Relaxed structures from a DFT study of these cases:
- the V-C pair (V on Cu's site and interstitial C) in Cu (Fm-3m); 108-site supercell
- V on Cu's site in Cu (Fm-3m); 108-site supercell
- interstitial C in Cu (Fm-3m); 108-site supercell

They can include metastable forms, forms that only their symmetry keeps from distorting, and reference structures, such as a clean host or a free molecule. Many lattices were held, and may come from another functional. Learned potentials proposed many of the starting structures, and made any amorphous part.

A supercell with V in place of Cu (107 Cu and 1 V atoms, net moment 1.8 μB), relaxed in r2SCAN:
108
Lattice="0 0 10.7158 10.7158 0 0 0 10.7158 0" pbc="T T T"
Cu 0 0 0
Cu 3.572 0 0
V 7.144 0 0
Cu 1.786 1.788 0
Cu 5.335 1.809 0
Cu 8.953 1.809 0
Cu 0.011 3.583 0
Cu 3.561 3.583 0
Cu 7.144 3.572 0
Cu 1.786 5.358 0
Cu 5.356 5.358 0
Cu 8.932 5.358 0
Cu 0.011 7.133 0
Cu 3.561 7.133 0
Cu 7.144 7.144 0
Cu 1.786 8.928 0
Cu 5.335 8.907 0
Cu 8.953 8.907 0
Cu 1.786 0 1.788
Cu 5.335 0 1.809
Cu 8.953 0 1.809
Cu 0.007 1.792 1.792
Cu 3.565 1.792 1.792
Cu 7.144 1.809 1.809
Cu 1.786 3.576 1.79
Cu 5.352 3.579 1.792
Cu 8.936 3.579 1.792
Cu 0.004 5.358 1.79
Cu 3.568 5.358 1.79
Cu 7.144 5.358 1.788
Cu 1.786 7.139 1.79
Cu 5.352 7.137 1.792
Cu 8.936 7.137 1.792
Cu 0.007 8.924 1.792
Cu 3.565 8.924 1.792
Cu 7.144 8.907 1.809
Cu 0.011 0 3.583
Cu 3.561 0 3.583
Cu 7.144 0 3.572
Cu 1.786 1.79 3.576
Cu 5.352 1.792 3.579
Cu 8.936 1.792 3.579
Cu 0.003 3.575 3.575
Cu 3.569 3.575 3.575
Cu 7.144 3.583 3.583
Cu 1.786 5.358 3.575
Cu 5.354 5.358 3.576
Cu 8.934 5.358 3.576
Cu 0.003 7.141 3.575
Cu 3.569 7.141 3.575
Cu 7.144 7.133 3.583
Cu 1.786 8.926 3.576
Cu 5.352 8.924 3.579
Cu 8.936 8.924 3.579
Cu 1.786 0 5.358
Cu 5.356 0 5.358
Cu 8.932 0 5.358
Cu 0.004 1.79 5.358
Cu 3.568 1.79 5.358
Cu 7.144 1.788 5.358
Cu 1.786 3.575 5.358
Cu 5.354 3.576 5.358
Cu 8.934 3.576 5.358
Cu 0.003 5.358 5.358
Cu 3.569 5.358 5.358
Cu 7.144 5.358 5.358
Cu 1.786 7.141 5.358
Cu 5.354 7.139 5.358
Cu 8.934 7.139 5.358
Cu 0.004 8.926 5.358
Cu 3.568 8.926 5.358
Cu 7.144 8.928 5.358
Cu 0.011 0 7.133
Cu 3.561 0 7.133
Cu 7.144 0 7.144
Cu 1.786 1.79 7.139
Cu 5.352 1.792 7.137
Cu 8.936 1.792 7.137
Cu 0.003 3.575 7.141
Cu 3.569 3.575 7.141
Cu 7.144 3.583 7.133
Cu 1.786 5.358 7.141
Cu 5.354 5.358 7.139
Cu 8.934 5.358 7.139
Cu 0.003 7.141 7.141
Cu 3.569 7.141 7.141
Cu 7.144 7.133 7.133
Cu 1.786 8.926 7.139
Cu 5.352 8.924 7.137
Cu 8.936 8.924 7.137
Cu 1.786 0 8.928
Cu 5.335 0 8.907
Cu 8.953 0 8.907
Cu 0.007 1.792 8.924
Cu 3.565 1.792 8.924
Cu 7.144 1.809 8.907
Cu 1.786 3.576 8.926
Cu 5.352 3.579 8.924
Cu 8.936 3.579 8.924
Cu 0.004 5.358 8.926
Cu 3.568 5.358 8.926
Cu 7.144 5.358 8.928
Cu 1.786 7.139 8.926
Cu 5.352 7.137 8.924
Cu 8.936 7.137 8.924
Cu 0.007 8.924 8.924
Cu 3.565 8.924 8.924
Cu 7.144 8.907 8.907

A supercell with V in place of Cu and interstitial C (1 C, 107 Cu and 1 V atoms, net moment 0.8 μB), relaxed in r2SCAN:
109
Lattice="0 0 10.7158 10.7158 0 0 0 10.7158 0" pbc="T T T"
C 7.144 0 1.73
Cu 1.786 0 1.782
Cu 5.212 0 1.808
Cu 9.076 0 1.808
Cu 0.032 1.815 1.79
Cu 3.54 1.815 1.79
Cu 7.144 1.932 1.808
Cu 1.786 3.588 1.789
Cu 5.329 3.604 1.79
Cu 8.958 3.604 1.79
Cu 0.016 5.358 1.789
Cu 3.556 5.358 1.789
Cu 7.144 5.358 1.782
Cu 1.786 7.128 1.789
Cu 5.329 7.112 1.79
Cu 8.958 7.112 1.79
Cu 7.144 8.784 1.808
Cu 0.032 8.901 1.79
Cu 3.54 8.901 1.79
Cu 0.031 0 3.595
Cu 3.541 0 3.595
Cu 1.786 1.8 3.588
Cu 5.329 1.815 3.598
Cu 8.959 1.815 3.598
Cu 0.011 3.583 3.582
Cu 3.561 3.583 3.582
Cu 7.144 3.603 3.595
Cu 1.786 5.358 3.581
Cu 5.344 5.358 3.588
Cu 8.944 5.358 3.588
Cu 0.011 7.133 3.582
Cu 3.561 7.133 3.582
Cu 7.144 7.113 3.595
Cu 1.786 8.916 3.588
Cu 5.329 8.901 3.598
Cu 8.959 8.901 3.598
Cu 7.144 0 3.667
Cu 1.786 0 5.363
Cu 5.342 0 5.374
Cu 8.946 0 5.374
Cu 0.01 1.795 5.368
Cu 3.562 1.795 5.368
Cu 7.144 1.802 5.374
Cu 1.786 3.58 5.364
Cu 5.349 3.582 5.368
Cu 8.939 3.582 5.368
Cu 0.008 5.358 5.364
Cu 3.564 5.358 5.364
Cu 7.144 5.358 5.363
Cu 1.786 7.136 5.364
Cu 5.349 7.134 5.368
Cu 8.939 7.134 5.368
Cu 0.01 8.921 5.368
Cu 3.562 8.921 5.368
Cu 7.144 8.914 5.374
Cu 0.022 0 7.128
Cu 3.55 0 7.128
Cu 1.786 1.796 7.139
Cu 5.346 1.798 7.141
Cu 8.942 1.798 7.141
Cu 0.008 3.58 7.141
Cu 3.564 3.58 7.141
Cu 7.144 3.594 7.128
Cu 1.786 5.358 7.141
Cu 5.348 5.358 7.139
Cu 8.939 5.358 7.139
Cu 0.008 7.136 7.141
Cu 3.564 7.136 7.141
Cu 7.144 7.122 7.128
Cu 1.786 8.92 7.139
Cu 5.346 8.918 7.141
Cu 8.942 8.918 7.141
Cu 7.144 0 7.154
Cu 1.786 0 8.916
Cu 5.309 0 8.897
Cu 8.979 0 8.897
Cu 0.019 1.8 8.912
Cu 3.553 1.8 8.912
Cu 7.144 1.835 8.897
Cu 1.786 3.582 8.921
Cu 5.344 3.591 8.912
Cu 8.944 3.591 8.912
Cu 0.01 5.358 8.921
Cu 3.562 5.358 8.921
Cu 7.144 5.358 8.916
Cu 1.786 7.134 8.921
Cu 5.344 7.125 8.912
Cu 8.944 7.125 8.912
Cu 0.019 8.916 8.912
Cu 3.553 8.916 8.912
Cu 7.144 8.881 8.897
V 7.144 0 10.615
Cu 0.02 0 10.697
Cu 3.552 0 10.697
Cu 1.786 1.796 10.705
Cu 5.319 1.825 10.685
Cu 8.969 1.825 10.685
Cu 0.018 3.59 10.709
Cu 3.554 3.59 10.709
Cu 7.144 3.592 10.697
Cu 1.786 5.358 10.708
Cu 5.348 5.358 10.705
Cu 8.94 5.358 10.705
Cu 0.018 7.126 10.709
Cu 3.554 7.126 10.709
Cu 7.144 7.124 10.697
Cu 1.786 8.92 10.705
Cu 5.319 8.891 10.685
Cu 8.969 8.891 10.685

A supercell with V in place of Cu and interstitial C (1 C, 107 Cu and 1 V atoms, net moment 2.1 μB), relaxed in r2SCAN:
109
Lattice="0 0 10.7158 10.7158 0 0 0 10.7158 0" pbc="T T T"
Cu 1.809 0.016 1.785
Cu 5.312 0.019 1.809
Cu 8.974 0.148 1.83
Cu 0.037 1.824 1.793
Cu 3.565 1.802 1.789
Cu 7.125 1.832 1.809
Cu 1.798 3.578 1.79
Cu 5.341 3.579 1.789
Cu 8.937 3.578 1.793
Cu 0.022 5.335 1.792
Cu 3.566 5.346 1.79
Cu 7.128 5.335 1.785
Cu 8.937 7.038 1.794
Cu 1.809 7.122 1.792
Cu 5.32 7.107 1.793
Cu 0.106 8.922 1.794
Cu 3.565 8.922 1.793
Cu 6.996 8.886 1.83
C 8.895 8.964 1.752
Cu 0.033 0.02 3.605
Cu 3.561 0.012 3.595
Cu 7.122 0.022 3.587
Cu 1.796 1.796 3.582
Cu 5.344 1.8 3.584
Cu 8.936 1.824 3.609
Cu 0.017 3.574 3.589
Cu 3.57 3.574 3.581
Cu 7.132 3.583 3.595
Cu 1.795 5.348 3.581
Cu 5.347 5.348 3.582
Cu 8.936 5.335 3.594
Cu 0.028 7.116 3.599
Cu 3.57 7.126 3.589
Cu 7.124 7.111 3.605
Cu 1.809 8.924 3.594
Cu 5.32 8.923 3.609
Cu 8.937 8.922 3.678
Cu 1.792 0.004 5.364
Cu 5.35 0.008 5.367
Cu 8.929 0.016 5.381
Cu 0.01 1.796 5.368
Cu 3.567 1.797 5.363
Cu 7.136 1.794 5.367
Cu 1.791 3.575 5.363
Cu 5.347 3.577 5.363
Cu 8.933 3.578 5.37
Cu 0.009 5.348 5.367
Cu 3.569 5.352 5.363
Cu 7.139 5.352 5.364
Cu 1.795 7.134 5.367
Cu 5.347 7.134 5.368
Cu 8.936 7.122 5.381
Cu 0.022 8.924 5.381
Cu 3.566 8.926 5.37
Cu 7.128 8.931 5.381
Cu 0.023 0.012 7.133
Cu 3.558 0.009 7.13
Cu 1.791 1.797 7.139
Cu 5.341 1.803 7.134
Cu 8.933 1.802 7.137
Cu 0.009 3.574 7.141
Cu 3.565 3.579 7.137
Cu 7.134 3.586 7.13
Cu 8.933 5.346 7.138
Cu 1.791 5.352 7.141
Cu 5.347 5.353 7.139
Cu 0.017 7.126 7.142
Cu 3.57 7.134 7.141
Cu 7.132 7.121 7.133
Cu 1.798 8.926 7.138
Cu 5.341 8.927 7.137
Cu 8.937 8.922 7.137
Cu 7.13 0.014 7.151
Cu 1.795 0.008 8.922
Cu 5.326 0.01 8.898
Cu 8.953 0.019 8.884
Cu 0.012 1.8 8.916
Cu 3.562 1.803 8.913
Cu 7.134 1.818 8.898
Cu 1.791 3.577 8.919
Cu 5.341 3.582 8.913
Cu 8.933 3.579 8.913
Cu 0.01 5.348 8.919
Cu 7.136 5.349 8.922
Cu 3.567 5.353 8.919
Cu 1.796 7.134 8.919
Cu 5.344 7.132 8.916
Cu 8.936 7.107 8.891
Cu 0.037 8.923 8.891
Cu 3.565 8.927 8.913
Cu 7.125 8.907 8.884
Cu 8.974 8.886 10.568
Cu 0.015 0.022 10.694
Cu 3.579 0.014 10.702
V 7.127 0.016 10.699
Cu 1.795 1.794 10.708
Cu 5.326 1.818 10.706
Cu 8.953 1.832 10.697
Cu 0.023 3.583 10.704
Cu 3.558 3.586 10.706
Cu 7.13 3.565 10.702
Cu 5.35 5.349 10.708
Cu 8.929 5.335 10.7
Cu 1.792 5.352 10.711
Cu 0.033 7.111 10.696
Cu 3.561 7.121 10.704
Cu 7.122 7.129 10.694
Cu 1.809 8.931 10.7
Cu 5.312 8.907 10.697

A supercell with V in place of Cu and interstitial C (1 C, 107 Cu and 1 V atoms, net moment 2.3 μB), relaxed in r2SCAN:
109
Lattice="0 0 10.7158 10.7158 0 0 0 10.7158 0" pbc="T T T"
V 7.17 0 0.028
Cu 10.681 0 0.027
Cu 1.767 1.805 0.023
Cu 5.361 1.832 0.025
Cu 8.955 1.821 0.014
Cu 0.007 3.592 0.006
Cu 3.564 3.605 0.02
Cu 7.155 3.576 0.006
Cu 1.777 5.358 0.011
Cu 5.373 5.358 0.012
Cu 8.933 5.358 0.007
Cu 0.007 7.124 0.006
Cu 3.564 7.111 0.02
Cu 7.155 7.14 0.006
Cu 1.767 8.911 0.023
Cu 5.361 8.884 0.025
Cu 8.955 8.895 0.014
Cu 3.593 0 0.113
Cu 1.768 0 1.809
Cu 5.357 0 1.839
Cu 8.953 0 1.827
Cu -0.001 1.799 1.801
Cu 3.566 1.808 1.816
Cu 7.15 1.818 1.82
Cu 1.78 3.583 1.796
Cu 5.359 3.589 1.802
Cu 8.935 3.586 1.798
Cu 3.568 5.358 1.798
Cu 7.151 5.358 1.792
Cu 10.711 5.358 1.795
Cu 1.78 7.133 1.796
Cu 5.359 7.127 1.802
Cu 8.935 7.13 1.798
Cu -0.001 8.917 1.801
Cu 3.566 8.908 1.816
Cu 7.15 8.898 1.82
Cu 0.001 0 3.587
Cu 3.56 0 3.588
Cu 7.153 0 3.571
Cu 1.772 1.801 3.575
Cu 5.362 1.805 3.583
Cu 8.933 1.8 3.58
Cu 3.565 3.584 3.573
Cu 7.148 3.59 3.584
Cu 10.709 3.582 3.574
Cu 1.775 5.358 3.571
Cu 5.36 5.358 3.575
Cu 8.93 5.358 3.575
Cu 3.565 7.132 3.573
Cu 7.148 7.126 3.584
Cu 10.709 7.134 3.574
Cu 1.772 8.915 3.575
Cu 5.362 8.911 3.583
Cu 8.933 8.916 3.58
Cu 1.769 0 5.337
Cu 5.378 0 5.335
Cu 8.93 0 5.348
Cu 3.566 1.81 5.333
Cu 10.709 1.797 5.349
Cu 1.777 3.583 5.348
Cu 5.359 3.585 5.349
Cu 3.567 5.358 5.343
Cu 10.708 5.358 5.349
Cu 1.777 7.133 5.348
Cu 5.359 7.131 5.349
Cu 3.566 8.906 5.333
Cu 10.709 8.919 5.349
Cu 7.152 1.792 5.351
Cu 8.931 3.582 5.351
Cu 7.149 5.358 5.352
Cu 8.931 7.134 5.351
Cu 7.152 8.924 5.351
Cu 3.573 0 7.019
Cu 7.174 0 7.129
Cu 10.703 0 7.11
Cu 1.764 1.811 7.119
Cu 5.376 1.817 7.113
Cu 8.939 1.804 7.125
Cu 3.569 3.599 7.119
Cu 7.152 3.589 7.129
Cu 10.711 3.585 7.133
Cu 1.774 5.358 7.126
Cu 5.368 5.358 7.127
Cu 8.932 5.358 7.133
Cu 3.569 7.117 7.119
Cu 7.152 7.127 7.129
Cu 10.711 7.131 7.133
Cu 1.764 8.905 7.119
Cu 5.376 8.899 7.113
Cu 8.939 8.912 7.125
Cu 1.647 0 8.935
C 3.538 0 8.919
Cu 5.451 0 8.891
Cu 8.965 0 8.909
Cu 7.169 1.818 8.911
Cu 10.698 1.816 8.925
Cu 3.568 1.91 8.927
Cu 1.767 3.601 8.925
Cu 5.375 3.603 8.923
Cu 8.935 3.587 8.924
Cu 3.57 5.358 8.925
Cu 7.157 5.358 8.93
Cu 10.708 5.358 8.925
Cu 1.767 7.115 8.925
Cu 5.375 7.113 8.923
Cu 8.935 7.129 8.924
Cu 3.568 8.806 8.927
Cu 7.169 8.898 8.911
Cu 10.698 8.9 8.925
